First-principles data

[SCAN+rVV10] BaIrPdIn2 (space group Cmme): electronic density of states near the Fermi level (within about 0.4 eV) = 0.530 states/eV per atom
[r²SCAN] YScTa2Ir4Sb4 (space group Pm): atomic volume = 20.9 Å³ per atom
[HLE17] SrHN (space group I4mm), (110) surface plane, 13.2 Å thick: calculated minimum direct energy gap = 1.851 eV
[GGA-PBEsol] TaMn4Al3 (space group P4/mmm), (110) surface plane, 8.5 Å thick: WF = 4.75 eV
[HSE] HfTa3C2 (space group P-3m1): electronic density of states near the Fermi level (within about 0.4 eV) = 0.340 states/eV per atom
[DFT-LDA] U2Ir2Sn (space group P4/mbm), In_Sn defect, x_In = 16.7%: electronic density of states near the Fermi level (within about 0.4 eV) = 2.278 states/eV per atom, spin polarisation near the Fermi level = 36.34 %, total spin magnetic moment of the cell = 9.261 μ_B, maximum atom-resolved spin moment = 0.762 μ_B
[AM05] Zr2Ti2CrN5 (space group I4mm) (remark: not the ground state): electronic density of states near the Fermi level (within about 0.2 eV) = 0.376 states/eV per atom, spin polarisation near the Fermi level = -3.29 %, maximum atom-resolved spin moment = 2.474 μ_B
[GGA-PBEsol] Pt4S2Se3Te3 (space group Pm), Se_Te^{0} defect (site 3 of 3), vs. pure elements, 24 atoms/cell: formation enthalpy = -0.03 eV